[PBE] Pb2TiSnO6 (Pmm2, No. 25), -0.75% biaxial strain in the (100) plane: lattice parameter a = 4.057 Å, b = 7.943 Å, lattice constant c = 4.245 Å, crystal density = 8.217 g/cm3, mean distance to the closest neighbouring atom = 2.063 Å, shortest Sn–neighbor distance in the first coordination shell = 2.029 Å